Simulation summary

r²SCAN+U shifted to the HSE06 gap gives Pb3Fe2(PO4)4 [P21/c] a principal refractive index at 589 nm (axis inclined 15° to c) of 1.92, a refractive index nb at 589 nm of 1.94 and an index of refraction at 42° to the a-axis for a wavelength of 589 nm of 1.94.

DFT-r2SCAN gives ordered Ta0.25Nb0.75C [Cmmm] a color coordinate L* of 72, an a* of 3, a CIELAB b* of 15 and a CIELAB chroma C* of 15.

DFT-r2SCAN predicts that Ca4Pt2Cu [R-3m] has a cell volume per atom of 24 Å3/atom.

r²SCAN+U gives MgZn6Mn12O24 [P1] a me* at 7° from [110] of 2.1 m0 and a me* at 9° from [1−10] of 4.5 m0.